DFT results

Ga+Nb co-substituted ZrO2 with the tetragonal P42/nmc structure (cation-site fractions: 6.25% Ga, 6.25% Nb), stress-free, one quasi-random Zr28Ga2Nb2O64 cell | DFT-HSE06 (remark: the same calculation in r2SCAN+rVV10 missed its lab check; the tetragonal cell is distorted, and is tetragonal only on average; the cell is held, and may deform if free) | mean static permittivity (at fixed strain) 45.5 | lowest principal static permittivity (at fixed strain) 18.0 | middle principal static permittivity (at fixed strain) 47.9 | highest principal static permittivity (at fixed strain) 70.8
perovskite SrTiO3, (111) film clamped to the lattice of CaRuO3, space group P-1, pseudocubic axes a ≤ b ≤ c, single domain at 0 K and fixed strain | DFT (LDA) (remark: the same calculation in r2SCAN+rVV10 missed its lab check; functionals disagree over twofold along one direction; omits the quantum motion that keeps real SrTiO3 non-polar) | mean static permittivity 184 | static permittivity normal to the film 218 | static permittivity along a 186 | static permittivity along b 189 | static permittivity along c 177
tetragonal (P42/nmc) Hf0.5Zr0.5O2 with Sn on 6.25% of the cation sites, clamped to the polar phase's (001) plane at -2% biaxial strain, in its own lowest orientation, one quasi-random Hf15Zr15Sn2O64 cell | DFT-PBEsol (remark: the same calculation in r2SCAN+rVV10 missed its lab check; the tetragonal cell is distorted, and is tetragonal only on average) | mean static permittivity (at fixed strain) 39.6 | static permittivity normal to the film (at fixed strain, with its fourfold axis along the film's normal) 18.8 | lowest principal static permittivity (at fixed strain) 18.7 | middle principal static permittivity (at fixed strain) 43.0 | highest principal static permittivity (at fixed strain) 56.9
O-deficient, Er-doped monoclinic Hf0.5Zr0.5O2 (P21/c), 6.25% of cation sites holding Er and 1.56% of O sites empty for charge neutrality, stress-free, one quasi-random Hf15Zr15Er2O63 cell | DFT-r2SCAN | mean static permittivity (at fixed strain) 18.5 | lowest principal static permittivity (at fixed strain) 15.7 | middle principal static permittivity (at fixed strain) 19.1 | highest principal static permittivity (at fixed strain) 20.6
(La,Sc):Hf0.5Zr0.5O2, tetragonal P42/nmc, 3.12% La plus 3.12% Sc cation-site substitution with compensating vacancies on 1.56% of O sites, stress-free, one quasi-random Hf15Zr15LaScO63 cell | DFT-PBEsol (remark: the same calculation in r2SCAN+rVV10 missed its lab check; the tetragonal cell is distorted, and is tetragonal only on average) | mean static permittivity (at fixed strain) 34.9 | lowest principal static permittivity (at fixed strain) 21.6 | middle principal static permittivity (at fixed strain) 39.2 | highest principal static permittivity (at fixed strain) 43.8
polar orthorhombic (Pca21) ZrO2 with S on 3.12% of the anion sites, stress-free, Zr32O62S2 cell | DFT-r2SCAN | mean static permittivity (at fixed strain) 27.0 | static permittivity along the long axis a (at fixed strain) 23.5 | static permittivity along b (at fixed strain) 28.5 | static permittivity along the polar axis c (at fixed strain) 28.8
t-phase HfO2 (space group P42/nmc) with 6.25 cation% Ti, clamped to the polar phase's (111) plane at +2% biaxial strain, in its own lowest orientation, one quasi-random Hf30Ti2O64 cell | DFT-r2SCAN (remark: the same calculation in r2SCAN+rVV10 missed its lab check; the tetragonal cell is distorted, and is tetragonal only on average) | mean static permittivity (at fixed strain) 42.8 | static permittivity normal to the film (at fixed strain, with its fourfold axis at about 55° to the film's normal) 40.5 | lowest principal static permittivity (at fixed strain) 18.6 | middle principal static permittivity (at fixed strain) 36.8 | highest principal static permittivity (at fixed strain) 73.1
t-HfO2:Y (P42/nmc) with 6.25% Y on the cation sublattice and 1.56% charge-compensating V_O on the O sublattice, clamped to the polar phase's (111) plane at +2% biaxial strain, in its own lowest orientation, one quasi-random Hf30Y2O63 cell | DFT-PBEsol (remark: the same calculation in r2SCAN+rVV10 missed its lab check; the tetragonal cell is distorted, and is tetragonal only on average) | mean static permittivity (at fixed strain) 28.1 | static permittivity normal to the film (at fixed strain, with its fourfold axis at about 55° to the film's normal) 25.1 | lowest principal static permittivity (at fixed strain) 20.6 | middle principal static permittivity (at fixed strain) 29.1 | highest principal static permittivity (at fixed strain) 34.6